orthorhombic Ca3Sc3AlSi2 (Fmmm, no. 69) by r2SCAN meta-GGA => magnetic moment 0.00 μB per atom
rhombohedral Ge4As2Te7 (R-3m, no. 166) by r²SCAN+rVV10 => E_form -0.01 eV atom⁻¹
tetragonal SrYNiGa3 (I-4m2, no. 119) by r2SCAN meta-GGA => shear modulus G 32 GPa, elastic modulus 78 GPa
tetragonal CuAl3P2Se2(001) slab (P-4m2, no. 115) by r2SCAN meta-GGA => γ_surf 0.34 J m-2
triclinic Sr7Pt7GaAlF48 (P1, no. 1) by r²SCAN0 => cell volume per atom 14.9 Å3/atom
K3BiO3 (I-43m) by HSE06 hybrid DFT => calculated E_g^dir 4.11 eV, calculated band gap with SOC 3.94 eV, mass per unit volume 4.01 g/cc, formation energy with respect to competing phases -94 meV/atom
tetragonal FeNi8Ga3 (P4/mmm, no. 123) by r2SCAN meta-GGA => E_form -0.26 eV atom⁻¹
orthorhombic ordered CdTe0.5Se0.5 (Cmmm, no. 65) by HSE06 hybrid DFT => calculated E_g^dir 1.59 eV